First-principles data

According to HSE03, BiLaOTe₂ in P4/nmm has a calculated bandgap of 0.8 eV.
At the DFT (r2SCAN) level, SrAl2TiO6 in R32 shows a calculated bandgap of 2.1 eV.